First-principles data

Hf3SiO8 [Immm, no. 71] (ε_[010] = +0.8%, uniaxial) was studied in GGA-PBE, where its calculated lowest direct bandgap equals 2.715 eV.

Within r²SCAN, gamma-CuI [F-43m] is found to have a calculated lowest direct bandgap of 1.777 eV. When CuI (F-43m) is measured, the band gap is 3.1 eV (zincblende).

Within rVV10, MgS [F-43m] is found to have a calculated lowest direct bandgap of 3.231 eV.

Within GGA-PBE, Pb2SnTi3O9 [P-3m1, no. 164] is found to have a calculated lowest direct bandgap of 1.371 eV.

Within LAK, rock-salt NaBr [Fm-3m] (-3.6% biaxial strain in the (001) plane, other dimensions held) is found to have a calculated lowest direct bandgap of 5.649 eV. As measured, unstrained NaBr (Fm-3m) has a band gap of 7.7 eV (single crystal).

wurtzite-derived zinc silicon nitride (P = 5 GPa) was studied in PBE0@PBE, where its calculated lowest direct bandgap equals 6.110 eV.

Within LDA, a nanosheet of In3GaTe4 (biaxial in-plane strain ε = +3%) is found to have a calculated lowest direct bandgap of 0.829 eV.

Mo2S2SeTe [P3m1] was studied in LDA, where its calculated lowest direct bandgap equals 1.196 eV.

Within HSE06, In3BP2As2 [Pmm2, no. 25] is found to have a calculated lowest direct bandgap of 0.599 eV.

TlAu3O2 [P-3m1, no. 164] was studied in HSE06@PBE, where its calculated lowest direct bandgap equals 1.889 eV.

SnCSi2O8 [Cmmm, no. 65] was studied in HSEsol, where its calculated lowest direct bandgap equals 3.609 eV.

Within HSE06@PBE, zinc-blende gallium mononitride (P = 1.5 GPa) is found to have a calculated lowest direct bandgap of 2.814 eV. Experiment gives GaN (cubic, F-43m) at ambient pressure a band gap of 3.3 eV.

InAlN2 [Pmn21, no. 31] was studied in GW (G₀W₀@PBE), where its calculated lowest direct bandgap equals 2.041 eV. Experiment gives Al0.5In0.5N (alloy, wurtzite, P63mc) an optical gap of 2.56 eV (film, sputtered on sapphire, degenerate n-type 10^20-10^21 cm-3, Burstein-Moss shifted).

zinc monoselenide (ZnSe) was studied in r2SCAN+rVV10, where its calculated lowest direct bandgap equals 1.880 eV. Experiment gives it a band gap of 2.58 eV (sphalerite, at Γ).

Within HSE06@PBE, Mg3Zn3W2N8 [Pm, no. 6] (under biaxial strain of +1.5% in the (001) plane) is found to have a calculated lowest direct bandgap of 4.477 eV.

Within LDA, BiSbS3 [Cm] is found to have a calculated lowest direct bandgap of 0.491 eV.

cubic rubidium trifluorozincate (under biaxial strain of +0.5% in the (111) plane) was studied in GW (G₀W₀@PBE), where its calculated lowest direct bandgap equals 7.835 eV.

pyrochlore lanthanum zirconium oxide was studied in HSE06@PBE, where its calculated lowest direct bandgap equals 5.710 eV.

YScO3 [P63/mmc] (+2.4% biaxial strain in the (10-10) plane) was studied in HSE06, where its calculated lowest direct bandgap equals 4.858 eV.

Within r²SCAN, trigermanium tetranitride (Ge3N4) [I-43d, no. 220] (under biaxial strain of -1.5% in the (111) plane) is found to have a calculated lowest direct bandgap of 2.671 eV.

Ge2SiN4 [Cc] (-1.5% biaxial strain in the (001) plane, other dimensions held) was studied in GGA-PBEsol, where its calculated lowest direct bandgap equals 2.859 eV.

In2PAs [P-4m2] (+3.6% shear strain between [110] and [001]) was studied in GGA-PBE (remark: doubtful: the gap is so narrow that the bands may be crossed or inverted), where its calculated lowest direct bandgap equals 0.060 eV.

defect chalcopyrite zinc indium telluride (P = 1.5 GPa) was studied in r²SCAN, where its calculated lowest direct bandgap equals 1.438 eV. In the lab, ZnIn2Te4 (I-4) at ambient pressure shows a smallest direct gap of 1.87 eV (reflectivity).

Mo2S3Se [Pmn21, no. 31] was studied in HSE06@PBE, where its calculated lowest direct bandgap equals 1.651 eV.